DFT results

r²SCAN gives orthorhombic Ca2SnS3O in Pmc21 an atomic volume of 20.5 Å^3/atom. rMS-RPBEl predicts that tetragonal AgBiF4 in P4/mmm has an atomic volume of 16.2 Å^3/atom. rVV10 gives monoclinic TiSnSe4 in C2/m an atomic volume of 25.0 Å^3/atom. r²SCAN gives orthorhombic RuPt3Cu2Al2 in Fmmm an atomic volume of 13.5 Å^3/atom. MACE-MPA-0 (machine-learned potential) predicts that Ti3Ag3Au in Cmcm has an atomic volume of 17.3 Å^3/atom. PET-MAD-S 1.6 (machine-learned potential) gives orthorhombic CsRbAuP in Ama2 an atomic volume of 33.3 Å^3/atom. HISS predicts that monoclinic Sr2Mg2GaSn in P21/m has an atomic volume of 29.3 Å^3/atom. PBEsol predicts that orthorhombic MnFe5GeGa in Amm2 has an atomic volume of 11.4 Å^3/atom.